Computed values

With r2SCAN+U, we obtain for triclinic NbVF6 (space group #2) a CB effective mass me* at 10° from the a* direction of 7.1 m0, a me* (32° from [001]) of 7.9 m0 and an effective electron mass at 33° to the ab-plane normal of 19 m0.
Calculations on monoclinic Gd3U2O10 (space group #8) with r2SCAN+U yield an effective electron mass at 2° to the ab-plane normal of 3.7 m0 and an electron m* (∥ b) of 4.3 m0.
With DFT (r2SCAN), we obtain for anhydrite (anhydrous calcium sulfate) (space group #63) an electron effective mass along the a axis of 0.49 m0, an electron mass parallel to the c-axis of 0.55 m0 and an electron m* (∥ b) of 0.57 m0.
With r2SCAN+rVV10, we obtain for monoclinic Rb3Ge2Br7 (space group #14) an electron effective mass at 8° from [101] of 0.35 m0, a conduction-band effective mass at 22° from the a axis of 1.8 m0 and an electron m* (∥ b) of 7.9 m0.
Calculations on orthorhombic Ge2Ta2O7 (space group #36) with DFT (r2SCAN) yield an electron effective mass along the a axis of 0.47 m0, an electron m* (∥ b) of 1.7 m0 and an electron mass parallel to the c-axis of 2.5 m0.
With r2SCAN+U, we obtain for monoclinic YWO4 (space group #5) a conduction-band effective mass at 2° from the a axis of 1.2 m0, an electron m* (∥ b) of 5.5 m0 and an effective electron mass at 2° to the ab-plane normal of 15 m0.
With DFT (r2SCAN), we obtain for calcium dihydroxide-II a CB effective mass me* at 12° from the a* direction of 0.54 m0 and a conduction-band effective mass normal to that direction of 0.48 m0.
With r2SCAN+U, we obtain for tetragonal K2MnCl2F4 (space group #139) a conduction-band effective mass parallel to the ab plane of 8.8 m0 and an electron mass parallel to the c-axis of 0.77 m0.
Calculations on α-sodium vanadium oxyphosphate with r2SCAN+U yield an electron mass parallel to the c-axis of 0.99 m0 and an electron effective mass m* parallel to the reciprocal axis a* of 41 m0.
With r2SCAN+rVV10, we obtain for triclinic C19H16O3 (space group #2) a CB effective mass me* at 12° from the a* direction of 4.1 m0 and an electron effective mass at 3° from the b axis of 7.0 m0.
Calculations on orthorhombic Sr2BiInS5 (space group #36) with r2SCAN+rVV10 yield an electron effective mass along the a axis of 0.20 m0, an electron mass parallel to the c-axis of 0.37 m0 and an electron m* (∥ b) of 0.69 m0.
With DFT (r2SCAN), we obtain for Ba2AsF7 (space group C2/c) an electron m* (∥ b) of 1.8 m0, a me* (5° from [001]) of 3.4 m0 and a CB effective mass me* at 5° from the a* direction of 12 m0.